Relaxed structures from a DFT study of Bi on Ge's site at the Lomer edge dislocation in Ge (Fd-3m)

They can include metastable forms and reference structures, such as a clean host or a free molecule. Learned potentials proposed many of the starting structures, and made any amorphous part.

The defect in the dipole's cell (BiGe559, charge +1), relaxed in r2SCAN:
560
Lattice="19.962 -20.1924 -2.0262 19.9653 20.1924 1.9898 0 0 16.0607" pbc="T T T"
Ge 20.049 -18.034 -0.017
Ge 22.153 -16.593 -0.02
Ge 18.176 -16.543 -0.016
Ge 20.484 -12.272 -0.018
Ge 24.49 -12.282 -0.019
Ge 16.583 -12.21 -0.014
Ge 12.657 -12.085 -0.012
Ge 26.558 -10.867 -0.014
Ge 10.643 -10.762 -0.01
Ge 14.66 -10.763 -0.013
Ge 18.555 -10.793 -0.015
Ge 22.493 -10.824 -0.02
Ge 8.647 -6.774 -0.008
Ge 12.64 -6.773 -0.012
Ge 16.514 -6.61 -0.014
Ge 20.386 -6.493 -0.019
Ge 24.415 -6.456 -0.021
Ge 28.546 -6.304 -0.021
Ge 32.672 -6.304 -0.023
Ge 10.643 -5.475 -0.01
Ge 6.784 -5.266 -0.008
Ge 14.503 -5.266 -0.012
Ge 18.348 -5.058 -0.017
Ge 22.325 -5.034 -0.019
Ge 26.385 -4.958 -0.017
Ge 34.831 -4.958 -0.024
Ge 30.608 -4.774 0.009
Ge 9.399 -1.313 -0.009
Ge 11.889 -1.313 -0.01
Ge 5.639 -0.823 -0.004
Ge 15.649 -0.822 -0.015
Ge 1.61 -0.746 -0.001
Ge 19.679 -0.746 -0.017
Ge 23.716 -0.689 -0.017
Ge 37.502 -0.688 -0.032
Ge 27.803 -0.525 -0.002
Ge 33.416 -0.524 -0.009
Ge 19.688 -19.444 1.989
Ge 22.33 -15.161 1.988
Ge 18.356 -15.127 1.991
Ge 20.393 -13.697 1.989
Ge 24.42 -13.746 1.987
Ge 16.517 -13.579 1.994
Ge 10.644 -9.427 1.997
Ge 14.659 -9.424 1.994
Ge 18.555 -9.399 1.992
Ge 22.493 -9.371 1.986
Ge 26.564 -9.347 1.983
Ge 30.608 -9.338 1.98
Ge 8.631 -8.103 1.999
Ge 12.655 -8.102 1.996
Ge 16.583 -7.979 1.993
Ge 20.483 -7.92 1.989
Ge 24.494 -7.923 1.986
Ge 28.58 -7.831 1.984
Ge 10.644 -4.175 1.998
Ge 6.872 -3.906 1.999
Ge 14.417 -3.905 1.996
Ge 18.166 -3.641 1.99
Ge 22.147 -3.6 1.987
Ge 26.259 -3.49 1.986
Ge 34.959 -3.491 1.98
Ge 30.609 -3.225 1.999
Ge 8.872 -2.6 1.998
Ge 12.415 -2.601 1.997
Ge 5.195 -2.22 2.003
Ge 16.093 -2.219 1.992
Ge 20.041 -2.155 1.99
Ge 24.06 -2.109 1.988
Ge 37.156 -2.108 1.973
Ge 28.227 -1.963 1.988
Ge 32.99 -1.963 1.98
Ge 8.274 1.968 2.002
Ge 13.014 1.968 1.995
Ge 4.106 2.11 2.006
Ge 17.184 2.111 1.991
Ge 21.204 2.157 1.989
Ge 25.148 2.231 1.99
Ge 36.07 2.233 1.98
Ge 28.837 2.609 1.982
Ge 32.381 2.607 1.982
Ge 10.643 3.235 1.999
Ge 6.303 3.492 2.002
Ge 14.985 3.492 1.995
Ge 19.098 3.6 1.991
Ge 23.076 3.648 1.989
Ge 26.832 3.91 1.983
Ge 34.385 3.91 1.979
Ge 30.609 4.181 1.982
Ge 8.617 7.818 2.001
Ge 12.674 7.818 1.999
Ge 16.763 7.91 1.998
Ge 20.77 7.92 1.989
Ge 24.669 7.982 1.984
Ge 28.597 8.106 1.981
Ge 10.645 9.325 2.004
Ge 14.694 9.325 2.007
Ge 18.759 9.367 1.994
Ge 22.697 9.4 1.986
Ge 26.593 9.428 1.983
Ge 24.74 13.582 1.983
Ge 16.84 13.736 1.996
Ge 20.867 13.699 1.99
Ge 22.904 15.134 1.987
Ge 18.927 15.159 1.992
Ge 20.048 -18.036 3.996
Ge 22.152 -16.595 3.994
Ge 18.176 -16.544 3.996
Ge 20.486 -12.271 3.997
Ge 24.496 -12.275 3.991
Ge 16.584 -12.209 4.001
Ge 12.657 -12.084 4.003
Ge 26.566 -10.852 3.989
Ge 10.643 -10.762 4.005
Ge 14.66 -10.763 4.002
Ge 18.556 -10.793 3.999
Ge 22.495 -10.823 3.993
Ge 8.647 -6.774 4.007
Ge 12.64 -6.772 4.003
Ge 16.515 -6.609 4.001
Ge 20.388 -6.493 3.996
Ge 24.42 -6.453 3.991
Ge 28.554 -6.305 3.988
Ge 32.664 -6.306 3.986
Ge 10.643 -5.475 4.005
Ge 6.784 -5.266 4.007
Ge 14.504 -5.266 4.003
Ge 18.35 -5.058 3.998
Ge 22.328 -5.035 3.994
Ge 26.392 -4.958 3.99
Ge 34.823 -4.958 3.984
Ge 30.608 -4.775 3.987
Ge 9.399 -1.313 4.005
Ge 11.889 -1.313 4.005
Ge 5.638 -0.824 4.011
Ge 15.649 -0.823 3.999
Ge 1.608 -0.747 4.013
Ge 19.68 -0.747 3.997
Ge 23.72 -0.69 3.994
Ge 37.498 -0.689 3.979
Ge 27.822 -0.544 3.991
Ge 33.397 -0.543 3.983
Ge 7.865 0.553 4.009
Ge 13.422 0.553 4.002
Ge 3.763 0.692 4.013
Ge 17.524 0.694 3.998
Ge 21.564 0.748 3.995
Ge 25.593 0.829 3.993
Ge 35.625 0.831 3.981
Ge 29.362 1.317 3.987
Ge 31.855 1.316 3.987
Ge 10.645 4.77 4.007
Ge 6.433 4.954 4.01
Ge 14.856 4.954 4.003
Ge 18.923 5.032 3.999
Ge 22.897 5.064 3.995
Ge 26.748 5.271 3.989
Ge 34.47 5.272 3.985
Ge 30.61 5.483 3.987
Ge 8.592 6.301 4.009
Ge 12.696 6.301 4.006
Ge 16.831 6.446 4.004
Ge 20.859 6.495 3.997
Ge 24.735 6.613 3.991
Ge 28.611 6.778 3.989
Ge 32.607 6.779 3.985
Ge 14.69 10.845 4.004
Ge 18.761 10.82 4
Ge 22.698 10.794 3.993
Ge 26.594 10.766 3.991
Ge 24.67 12.213 3.991
Ge 16.758 12.269 4.003
Ge 20.769 12.272 3.996
Ge 12.673 12.361 4.008
Ge 19.108 16.593 3.999
Ge 23.088 16.551 3.995
Ge 21.212 18.038 3.995
Ge 19.69 -19.443 6.004
Ge 22.33 -15.161 6
Ge 18.354 -15.129 6.005
Ge 20.392 -13.699 6.002
Ge 24.419 -13.746 5.995
Ge 16.516 -13.58 6.008
Ge 10.644 -9.427 6.013
Ge 14.659 -9.424 6.009
Ge 18.555 -9.399 6.007
Ge 22.493 -9.371 6
Ge 26.564 -9.347 5.996
Ge 30.608 -9.338 5.994
Ge 8.631 -8.103 6.014
Ge 12.655 -8.102 6.011
Ge 16.583 -7.979 6.009
Ge 20.483 -7.92 6.004
Ge 24.494 -7.923 5.997
Ge 28.58 -7.831 5.992
Ge 10.643 -4.175 6.013
Ge 6.872 -3.906 6.014
Ge 14.417 -3.905 6.011
Ge 18.166 -3.641 6.005
Ge 22.146 -3.6 6
Ge 26.259 -3.49 5.993
Ge 34.959 -3.491 5.987
Ge 30.61 -3.224 5.974
Ge 8.872 -2.599 6.013
Ge 12.415 -2.601 6.012
Ge 5.195 -2.22 6.018
Ge 16.093 -2.219 6.007
Ge 20.041 -2.155 6.004
Ge 24.06 -2.109 6.001
Ge 37.156 -2.108 5.986
Ge 28.227 -1.963 5.993
Ge 32.99 -1.963 5.986
Ge 8.275 1.968 6.016
Ge 13.014 1.968 6.009
Ge 4.106 2.11 6.02
Ge 17.184 2.111 6.005
Ge 21.205 2.156 6.002
Ge 25.149 2.231 5.995
Ge 36.069 2.233 5.984
Ge 28.837 2.609 5.992
Ge 32.381 2.607 5.992
Ge 10.643 3.234 6.013
Ge 6.303 3.492 6.016
Ge 14.985 3.491 6.01
Ge 19.1 3.598 6.005
Ge 23.076 3.647 6.001
Ge 26.832 3.91 5.996
Ge 34.385 3.91 5.992
Ge 30.609 4.181 5.993
Ge 8.618 7.823 6.014
Ge 12.673 7.823 6.012
Ge 16.757 7.917 6.009
Ge 20.768 7.921 6.004
Ge 24.669 7.983 5.999
Ge 28.597 8.107 5.997
Ge 10.645 9.33 6.013
Ge 14.686 9.34 6.011
Ge 18.757 9.368 6.007
Ge 22.696 9.401 6
Ge 26.593 9.428 5.998
Ge 24.739 13.583 5.999
Ge 16.835 13.738 6.009
Ge 20.865 13.699 6.004
Ge 22.903 15.134 6.002
Ge 18.925 15.158 6.005
Ge 20.049 -18.035 8.011
Ge 22.153 -16.592 8.008
Ge 18.175 -16.544 8.012
Ge 20.484 -12.273 8.011
Ge 24.489 -12.283 8.002
Ge 16.583 -12.21 8.016
Ge 12.656 -12.086 8.018
Ge 26.557 -10.867 7.992
Ge 10.643 -10.762 8.02
Ge 14.659 -10.764 8.017
Ge 18.555 -10.793 8.014
Ge 22.493 -10.825 8.006
Ge 8.647 -6.774 8.022
Ge 12.64 -6.773 8.018
Ge 16.514 -6.61 8.016
Ge 20.386 -6.493 8.01
Ge 24.415 -6.455 8.003
Ge 28.546 -6.303 7.996
Ge 32.671 -6.304 7.994
Ge 10.643 -5.475 8.02
Ge 6.785 -5.266 8.022
Ge 14.503 -5.266 8.018
Ge 18.348 -5.057 8.013
Ge 22.325 -5.034 8.008
Ge 26.385 -4.958 7.997
Ge 34.83 -4.958 7.991
Ge 30.608 -4.774 7.964
Ge 9.399 -1.313 8.02
Ge 11.889 -1.313 8.019
Ge 5.639 -0.823 8.026
Ge 15.649 -0.822 8.014
Ge 1.61 -0.747 8.027
Ge 19.679 -0.747 8.012
Ge 23.716 -0.69 8.006
Ge 37.502 -0.688 7.991
Ge 27.803 -0.525 7.983
Ge 33.416 -0.524 7.976
Ge 7.865 0.553 8.024
Ge 13.422 0.553 8.017
Ge 3.764 0.693 8.027
Ge 17.523 0.694 8.013
Ge 21.561 0.749 8.009
Ge 25.581 0.839 8.001
Ge 35.637 0.84 7.99
Ge 29.361 1.32 7.999
Ge 31.856 1.32 7.999
Ge 10.645 4.77 8.019
Ge 6.433 4.954 8.023
Ge 14.857 4.954 8.016
Ge 18.923 5.032 8.011
Ge 22.899 5.062 8.009
Ge 26.747 5.27 8.003
Ge 34.47 5.271 7.999
Ge 30.61 5.481 8.001
Ge 8.592 6.301 8.02
Ge 12.696 6.301 8.017
Ge 16.831 6.446 8.013
Ge 20.86 6.494 8.011
Ge 24.735 6.612 8.006
Ge 28.611 6.776 8.004
Ge 32.606 6.778 8
Ge 14.69 10.845 8.017
Ge 18.761 10.82 8.014
Ge 22.698 10.794 8.008
Ge 26.594 10.767 8.006
Ge 24.67 12.213 8.006
Ge 16.759 12.269 8.014
Ge 20.769 12.272 8.011
Ge 12.673 12.362 8.016
Ge 19.108 16.593 8.012
Ge 23.088 16.551 8.01
Ge 21.212 18.038 8.01
Ge 30.609 -3.07 9.829
Ge 19.69 -19.441 10.02
Ge 22.33 -15.16 10.017
Ge 18.354 -15.129 10.021
Ge 20.392 -13.698 10.018
Ge 24.421 -13.744 10.013
Ge 16.516 -13.58 10.024
Ge 10.644 -9.428 10.028
Ge 14.658 -9.425 10.024
Ge 18.552 -9.4 10.022
Ge 22.488 -9.374 10.014
Ge 26.543 -9.373 9.999
Ge 30.608 -9.355 10.01
Ge 8.632 -8.104 10.029
Ge 12.654 -8.102 10.026
Ge 16.581 -7.98 10.023
Ge 20.479 -7.921 10.018
Ge 24.487 -7.925 10.009
Ge 28.558 -7.872 9.971
Ge 10.643 -4.175 10.028
Ge 6.872 -3.906 10.03
Ge 14.416 -3.905 10.026
Ge 18.164 -3.641 10.02
Ge 22.142 -3.6 10.015
Ge 26.25 -3.493 10
Ge 34.968 -3.494 9.995
Ge 8.873 -2.599 10.028
Ge 12.415 -2.601 10.027
Ge 5.196 -2.22 10.033
Ge 16.091 -2.218 10.022
Ge 20.038 -2.153 10.019
Ge 24.054 -2.105 10.016
Ge 37.162 -2.104 10.001
Ge 28.187 -1.925 9.993
Ge 33.029 -1.924 9.985
Ge 8.274 1.968 10.031
Ge 13.014 1.968 10.024
Ge 4.106 2.111 10.035
Ge 17.184 2.111 10.02
Ge 21.204 2.157 10.017
Ge 25.151 2.23 10.013
Ge 36.067 2.232 10.002
Ge 28.836 2.608 10.007
Ge 32.382 2.606 10.007
Ge 10.643 3.235 10.027
Ge 6.303 3.493 10.03
Ge 14.985 3.492 10.024
Ge 19.098 3.6 10.02
Ge 23.077 3.647 10.017
Ge 26.832 3.91 10.011
Ge 34.384 3.911 10.007
Ge 30.61 4.18 10.008
Ge 8.617 7.818 10.027
Ge 12.674 7.818 10.025
Ge 16.763 7.91 10.019
Ge 20.77 7.919 10.018
Ge 24.669 7.982 10.014
Ge 28.598 8.105 10.012
Ge 10.645 9.325 10.022
Ge 14.694 9.325 10.014
Ge 18.759 9.366 10.02
Ge 22.697 9.4 10.015
Ge 26.593 9.427 10.013
Ge 24.74 13.583 10.014
Ge 16.84 13.736 10.021
Ge 20.867 13.699 10.019
Ge 22.904 15.134 10.017
Ge 18.927 15.159 10.019
Ge 20.049 -18.034 12.028
Ge 22.153 -16.592 12.024
Ge 18.175 -16.544 12.028
Ge 20.484 -12.272 12.027
Ge 24.492 -12.279 12.021
Ge 16.583 -12.211 12.031
Ge 12.656 -12.086 12.033
Ge 26.562 -10.861 12.019
Ge 10.643 -10.763 12.035
Ge 14.659 -10.764 12.032
Ge 18.555 -10.793 12.03
Ge 22.493 -10.824 12.023
Ge 8.648 -6.775 12.037
Ge 12.639 -6.773 12.034
Ge 16.51 -6.611 12.032
Ge 20.375 -6.496 12.026
Ge 24.384 -6.464 12.021
Ge 28.368 -6.448 12.019
Ge 32.848 -6.447 12.016
Ge 10.643 -5.475 12.035
Ge 6.787 -5.265 12.037
Ge 14.501 -5.265 12.033
Ge 18.342 -5.057 12.028
Ge 22.307 -5.033 12.025
Ge 26.332 -4.947 12.02
Ge 34.883 -4.948 12.014
Bi 30.608 -4.766 12.017
Ge 9.399 -1.313 12.036
Ge 11.889 -1.313 12.035
Ge 5.638 -0.823 12.041
Ge 15.649 -0.822 12.03
Ge 1.609 -0.747 12.043
Ge 19.679 -0.747 12.028
Ge 23.718 -0.69 12.025
Ge 37.5 -0.688 12.01
Ge 27.817 -0.528 12.021
Ge 33.401 -0.528 12.014
Ge 7.865 0.554 12.039
Ge 13.422 0.554 12.032
Ge 3.764 0.693 12.043
Ge 17.524 0.695 12.028
Ge 21.561 0.75 12.025
Ge 25.585 0.836 12.023
Ge 35.633 0.837 12.012
Ge 29.363 1.325 12.017
Ge 31.855 1.325 12.017
Ge 10.645 4.77 12.035
Ge 6.433 4.953 12.039
Ge 14.857 4.953 12.032
Ge 18.922 5.033 12.028
Ge 22.899 5.062 12.025
Ge 26.748 5.269 12.02
Ge 34.47 5.27 12.015
Ge 30.61 5.479 12.017
Ge 8.591 6.3 12.035
Ge 12.697 6.3 12.033
Ge 16.83 6.447 12.03
Ge 20.86 6.494 12.027
Ge 24.736 6.612 12.021
Ge 28.612 6.775 12.019
Ge 32.606 6.777 12.015
Ge 14.711 10.819 12.021
Ge 18.766 10.817 12.028
Ge 22.701 10.793 12.023
Ge 26.595 10.765 12.021
Ge 24.671 12.213 12.021
Ge 12.694 12.32 11.995
Ge 16.766 12.267 12.027
Ge 20.773 12.272 12.025
Ge 19.112 16.593 12.027
Ge 23.09 16.55 12.025
Ge 21.214 18.039 12.025
Ge 19.691 -19.442 14.036
Ge 22.331 -15.16 14.033
Ge 18.354 -15.129 14.037
Ge 20.392 -13.698 14.034
Ge 24.421 -13.744 14.03
Ge 16.516 -13.58 14.04
Ge 10.644 -9.427 14.043
Ge 14.658 -9.425 14.04
Ge 18.552 -9.4 14.038
Ge 22.488 -9.374 14.032
Ge 26.543 -9.373 14.04
Ge 30.608 -9.355 14.024
Ge 8.632 -8.103 14.045
Ge 12.655 -8.102 14.041
Ge 16.582 -7.98 14.039
Ge 20.479 -7.921 14.035
Ge 24.487 -7.925 14.034
Ge 10.643 -4.175 14.043
Ge 6.873 -3.906 14.045
Ge 14.416 -3.905 14.041
Ge 18.164 -3.641 14.036
Ge 22.142 -3.6 14.034
Ge 26.25 -3.494 14.04
Ge 34.968 -3.494 14.034
Ge 8.873 -2.599 14.044
Ge 12.415 -2.601 14.043
Ge 5.196 -2.219 14.049
Ge 16.091 -2.218 14.038
Ge 20.038 -2.153 14.036
Ge 24.054 -2.105 14.034
Ge 37.162 -2.104 14.019
Ge 28.187 -1.924 14.049
Ge 33.03 -1.924 14.042
Ge 8.274 1.968 14.047
Ge 13.014 1.968 14.04
Ge 17.183 2.111 14.036
Ge 21.204 2.157 14.034
Ge 25.151 2.23 14.033
Ge 36.067 2.232 14.022
Ge 28.836 2.608 14.028
Ge 32.382 2.606 14.028
Ge 10.643 3.235 14.043
Ge 6.303 3.493 14.047
Ge 14.985 3.492 14.04
Ge 19.098 3.6 14.036
Ge 23.077 3.647 14.033
Ge 26.832 3.91 14.028
Ge 34.384 3.911 14.024
Ge 30.609 4.18 14.027
Ge 8.615 7.816 14.045
Ge 12.676 7.816 14.042
Ge 16.761 7.912 14.039
Ge 20.77 7.92 14.034
Ge 24.67 7.981 14.029
Ge 28.598 8.105 14.027
Ge 10.645 9.317 14.043
Ge 14.69 9.331 14.041
Ge 18.759 9.367 14.037
Ge 22.697 9.4 14.031
Ge 26.593 9.427 14.029
Ge 24.744 13.582 14.029
Ge 16.871 13.728 14.039
Ge 20.878 13.697 14.035
Ge 22.91 15.134 14.032
Ge 18.945 15.16 14.036
Ge 28.558 -7.873 14.066
Ge 4.106 2.111 14.051
Ge 30.61 -3.07 14.205
Ge 13.421 0.554 16.047
Ge 17.523 0.694 16.044
Ge 21.56 0.75 16.041
Ge 25.581 0.839 16.045
Ge 35.637 0.841 16.034
Ge 29.361 1.32 16.036
Ge 31.856 1.32 16.036
Ge 14.857 4.953 16.048
Ge 18.922 5.033 16.044
Ge 22.899 5.062 16.041
Ge 26.747 5.27 16.036
Ge 34.47 5.271 16.032
Ge 30.61 5.481 16.034
Ge 16.83 6.447 16.048
Ge 20.86 6.494 16.043
Ge 24.735 6.612 16.037
Ge 28.611 6.776 16.035
Ge 32.607 6.778 16.031
Ge 18.766 10.817 16.046
Ge 22.701 10.793 16.039
Ge 26.595 10.766 16.036
Ge 24.671 12.213 16.037
Ge 20.772 12.272 16.042
Ge 19.112 16.593 16.046
Ge 23.09 16.551 16.041
Ge 21.214 18.039 16.041
Ge 7.865 0.553 16.055
Ge 3.764 0.693 16.059
Ge 10.645 4.77 16.052
Ge 6.433 4.953 16.055
Ge 8.592 6.3 16.054
Ge 12.697 6.3 16.051
Ge 14.711 10.82 16.061
Ge 12.694 12.321 16.089
Ge 16.766 12.267 16.051
